crystal & space group & system & theory & shortest W-C distance (among the unstrained crystal's neighbours, at the highest stress) [Å] & longest W-C distance (among the unstrained crystal's neighbours, at the highest stress) [Å] \\
\hline
hexagonal WC (tungsten carbide) & No. 187 & WC structure, sheared on the (112̄2) plane in the [112̄3̄] direction, all other stresses zero & DFT-r2SCAN & 2.13 & 2.41 \\